First-principles data

r2SCAN predicts that TaRh2Ni (space group Amm2) has a lattice parameter a of 4.316 Å, a lattice parameter b of 5.431 Å, a unit cell dimension c of 9.362 Å, a D_calc of 13.48 g/cm³, a mean nearest-neighbor separation of 2.641 Å and a mean interatomic distance between tantalum and its 12 nearest neighbouring atoms of 2.696 Å.